Q: What does transition-state theory on rev-vdW-DF2//r²SCAN+rVV10 give for the reaction [C8H17O3P]H* + HfCp(NMe2)3 → [C8H17O3P]Hf(C5H5)(NMe2)2* + HNMe2 (HfCp(NMe2)3 = (cyclopentadienyl)tris(dimethylamido)hafnium) at a full inhibitor layer of octylphosphonic acid (bound by OctPO3H2 + OH* → PC8H17O3* + H* + H2O; 5.0 per nm²), less one molecule per cell, on amorphous HfO2 with 6.7 OH per nm² (1.19 nm² cell, gas at 10 Pa) (remark: not checked against measurements; from a constrained structure, not a true saddle; one patch of a glass that a learned potential made; the final products' energy is unknown; the reference layer relaxed to a lower form; with estimated vibrations)?
A: The log10 of the net rate per site in s⁻¹, ignoring competing reactions (150 °C) is -62.1, the log10 of the net rate per site in s⁻¹, ignoring competing reactions (250 °C) is -51.6 and the log10 of the net rate per site in s⁻¹, ignoring competing reactions (350 °C) is -44.5.

Task: estimate the transition-state theory on rev-vdW-DF2//r²SCAN+rVV10 result for the reaction [C5H7N2]* + Ru(tmm)(CO)3 → [C5H7N2]Ru(tmm)(CO)2* + CO (Ru(tmm)(CO)3 = tricarbonyl(trimethylenemethane)ruthenium) at a full inhibitor layer of 1,3-dimethylimidazol-2-ylidene (bound by IMe → C5H7N2* + ½ H2; 3.4 per nm²), less one molecule per cell, on bare TiN(100) slab (supercell area 1.78 nm², p_gas = 10 Pa) (remark: not checked against measurements; from a constrained structure, not a true saddle; the final products' energy is unknown; with estimated vibrations).
Answer: log10 of the net rate per site in s⁻¹, ignoring competing reactions (150 °C) -40.2, log10 of the net rate per site in s⁻¹, ignoring competing reactions (250 °C) -32.9 and log10 of the net rate per site in s⁻¹, ignoring competing reactions (350 °C) -28.0

Task: estimate the transition-state theory on rev-vdW-DF2//r²SCAN+rVV10 result for the reaction ZrCp(NMe2)3 → Zr(C5H5)(NMe2)2* + NMe2* (ZrCp(NMe2)3 = (cyclopentadienyl)tris(dimethylamido)zirconium) at a full inhibitor layer of butanethiol (bound by BuSH → C4H9S* + ½ H2; 6.1 per nm²), less one molecule per cell, on clean W(110) (supercell area 1.48 nm², p_gas = 10 Pa) (remark: not checked against measurements; a surface atom is drawn up, over an unknown barrier; from a constrained structure, not a true saddle; the final products' energy is unknown; the reference layer relaxed to a lower form; with estimated vibrations).
Answer: log10 of the net rate per site in s⁻¹, ignoring competing reactions (150 °C) -79.6, log10 of the net rate per site in s⁻¹, ignoring competing reactions (250 °C) -65.7 and log10 of the net rate per site in s⁻¹, ignoring competing reactions (350 °C) -56.2

Q: What does transition-state theory on optB88-vdW//r²SCAN+rVV10 give for the reaction HfCl4 → HfCl3* + Cl* at a full inhibitor layer of (dimethylamino)trimethylsilane (bound by SiMe3(NMe2) → SiC5H14N* + ½ H2; 1.9 per nm²) on clean Cu(110) (supercell area 1.08 nm², p_gas = 10 Pa) (remark: not checked against measurements; a product has no bond to the surface, and might desorb; from a constrained structure, not a true saddle; the inhibitors move aside, over an unknown barrier; the product can fall back, so it assumes a further step that takes 1 s; with estimated vibrations)?
A: The log10 of the net rate per site in s⁻¹, ignoring competing reactions (150 °C) is -1.8, the log10 of the net rate per site in s⁻¹, ignoring competing reactions (250 °C) is -3.8 and the log10 of the net rate per site in s⁻¹, ignoring competing reactions (350 °C) is -5.2.

Task: estimate the rev-vdW-DF2//r²SCAN+rVV10 result for tetrakis(dimethylamido)hafnium adsorbed on a full inhibitor layer of pentanenitrile (bound by BuCN → C5H8N* + ½ H2; 2.5 per nm²), less one molecule per cell, on clean Ru(0001) (1.57 nm² periodic slab model) (remark: not checked against measurements).
Answer: molecular adsorption energy (negative if bound) -1.60 eV

Q: What does transition-state theory on optB88-vdW//r²SCAN+rVV10 give for the reaction O-[C10H23Si]* + Hf(NMe2)4 → O-Hf(NMe2)3* + [C10H23Si]NMe2 (Hf(NMe2)4 = tetrakis(dimethylamido)hafnium) at a full inhibitor layer of (dimethylamino)dimethyl(octyl)silane (bound by SiMe2(nOct)(NMe2) + H* → SiC10H23* + C2H7N; 2.8 per nm²) on amorphous SiO2 with 4.1 OH per nm² (1.45 nm² cell, gas at 10 Pa) (remark: not checked against measurements; one patch of a glass that a learned potential made; the slab has a lower form; with estimated vibrations)?
A: The log10 of the rate constant of the reaction from the adsorbed state in s⁻¹ (250 °C) is -19.5.